Simulation summary

formula  case  theory  remark  reaction Gibbs energy ΔrG at 25 °C [kJ/mol]
the aqueous reaction HCl + AlCl2(PH2)(H2O) → PH3 + AlCl3(H2O)  undissociated molecules at 1 mol/L in pure water, no explicit solvent  PBE0-D3(BJ)/SMD//B3LYP-D4  checked against only a few measurements  -106.2